[PBEsol] Zn diffusion along the Σ5 (310)[001] symmetric tilt grain boundary in bcc Mo (remark: the same calculation in r2SCAN missed its lab check): ΔE_sub of Zn relative to the most stable Zn state there = 0.00 eV, energy of interstitial or interstitialcy Zn above the most favourable Zn configuration there = 1.11 eV